{"formula": "copper cobaltite", "sg": "Fd-3m", "xc": "PBE", "volume per atom [Å^3/atom]": 10}
{"formula": "TaMo3", "sg": "Pm-3n", "xc": "TPSS", "volume per atom [Å^3/atom]": 16}
{"formula": "Nb3W4Mo", "sg": "Cmm2", "xc": "PET-OMat-S (machine-learned potential)", "lowest q = 0 optical phonon frequency ν_opt (minus sign if imaginary) [cm-1]": 43.13}
{"formula": "MnPtTe2", "sg": "Imm2", "xc": "PBEsol", "average DOS within approximately ±0.2 eV of the Fermi level [states/eV per atom]": 0.596, "spin polarisation of the electronic states near the Fermi level [%]": -7.52, "maximum local spin moment [μB]": 3.412}